## adsorbate-free Mo (110) facet, N atom (bonded to 2 C and Ta; one of 2 alike) of intact adsorbed Ta(NMe2)5, at a coverage of 0.89/nm²
r²SCAN ΔSCF on r²SCAN+rVV10 geometries results
remark: not checked against measurements; partly dissociated, with a bond stretched by over 18%; at best metastable, as a reacted form is lower; the hole is probably overscreened in this small cell; a charge-transfer final state, so the main line may lie higher
core-level N 1s binding-energy shift (relative to N bonded to 2 C and Ta in gaseous Ta(NMe2)5, 1.45, 1.45 and 1.98 Å from its heavy neighbours, after adding the adsorbate-free surface's work function): -0.72 eV
final-state (screening) part of the N 1s shift (relative to N bonded to 2 C and Ta in gaseous Ta(NMe2)5, 1.45, 1.45 and 1.98 Å from its heavy neighbours, after adding the adsorbate-free surface's work function): -1.77 eV

## bare RuAl(110), N atom (bonded to O and Co, and to 2 Ru and Al of the surface) of intact adsorbed Co(CO)3(NO), coverage 1.00 per nm²
r²SCAN ΔSCF on r²SCAN+rVV10 geometries results
remark: not checked against measurements; at best metastable, as a reacted form is lower
core-level N 1s binding-energy shift (relative to N bonded to O and Co in gaseous Co(CO)3(NO), after adding the adsorbate-free surface's work function): -4.30 eV
initial-state part of the N 1s shift (relative to N bonded to O and Co in gaseous Co(CO)3(NO), after adding the adsorbate-free surface's work function): -1.16 eV
final-state (screening) part of the N 1s shift (relative to N bonded to O and Co in gaseous Co(CO)3(NO), after adding the adsorbate-free surface's work function): -3.14 eV